Q: What does DFT-HSE06 give for KCdAlSb₂ [Cmme]?
A: The theoretical E_gap is 0.6 eV.